Q: What does r²SCAN give for BaFeCuH6 [#216]?
A: The magnetic moment per atom is 0.00 Bohr magnetons per atom.

Task: estimate the r²SCAN result for YZrO2N [#185].
Answer: magnetic moment per atom 0.00 Bohr magnetons per atom